When hexagonal BiPO4 is calculated with r2SCAN+rVV10, the net magnetic moment is 0.00 μB per atom. When ScRuSb (Pnma) is calculated with r2SCAN+rVV10, the net magnetic moment is 0.00 μB per atom. We ran r2SCAN+rVV10 on BaBr2 (Pbca) and found that its net magnetic moment is 0.00 μB per atom. We ran DFT-r2SCAN on Tl2SiF6 (Fm-3m) and found that its net magnetic moment is 0.00 μB per atom. We ran r2SCAN+rVV10 on the thallium tungsten oxide Tl2W2O7 (Amm2) and found that its net magnetic moment is 0.00 μB per atom. We ran r2SCAN+rVV10 on Ga3TaSi2N4 (P-6m2) and found that its net magnetic moment is 0.00 μB per atom. When Pt2AuBi2Te2 (R3m) is calculated with DFT (LDA), the net magnetic moment is 0.00 μB per atom. When MgIn2Te4 (P-42m) is calculated with rev-vdW-DF2, the net magnetic moment is 0.00 μB per atom. We ran DFT-r2SCAN on Lu3In3GeF22 (R-3) and found that its net magnetic moment is 0.00 μB per atom. We ran DFT-PBEsol on the lutetium rhenium telluride Lu4ReTe2 (I4/mcm) and found that its net magnetic moment is 0.00 μB per atom. We ran DFT-r2SCAN on YBiO2Br2 (R3m) and found that its net magnetic moment is 0.00 μB per atom. We ran DFT-PBE on intermetallic Sc2Zr3Bi3 (P6_3/mcm) and found that its net magnetic moment is 0.00 μB per atom. When SnGeO3 (R-3) is calculated with rev-vdW-DF2, the net magnetic moment is 0.00 μB per atom. When the rubidium magnesium indium chloride RbMg2InCl6 (Fm-3m) is calculated with HSE06+D3, the net magnetic moment is 0.00 μB per atom. When the calcium lanthanum nitride CaLa3N (Pm-3m) is calculated with DFT-r2SCAN, the net magnetic moment is 0.00 μB per atom. We ran DFT-HSE06 on the calcium gallium nitride CaGa2N2 (R-3m) and found that its net magnetic moment is 0.00 μB per atom.